Computed values

Sn3GeS8, sheet, +2% uniaxial strain along a shortest lattice vector
functional: PBEsol
harmonic mean of the directional hole effective masses: 0.546 m₀
energy relative to the unstrained structure: 2.955 meV/atom
uniaxial stress (tension positive): 1.346 N/m

SrBaTi2O6 in P4/mmm
functional: PBEsol
remark: doubtful
harmonic mean of the directional hole effective masses: 1.161 m₀

gamma-TaNO, (001) biaxial strain, ε = -0.8%
functional: r2SCAN
remark: doubtful
harmonic mean of the directional hole effective masses: 1.073 m₀

ordered Ga$_{0.2}$Al$_{0.8}$P$_{0.8}$As$_{0.2}$ in R3m, pressure: 8 GPa
functional: PBEsol
harmonic mean of the directional hole effective masses: 0.342 m₀